Ag at a Σ = 13 (510)[001] symmetric tilt GB in body-centred cubic Mo (solute concentration at the boundary of 1 atom/0.76 nm²) was studied in PBEsol (remark: the same calculation in r2SCAN missed its lab check), where its segregation energy at the most stable site, relative to a substitutional site in bulk Mo (negative = favorable segregation) equals -1.11 eV.